r2SCAN+rVV10+SOC gives Ge₄NF₄Cl [Cm] a calculated Eg (direct) of 2.919 eV. DFT (PBE) gives LiCs₂SbBr₆ [Amm2] (sheared by +2.25% between the [001] and [100] axes) a calculated Eg (direct) of 0.588 eV.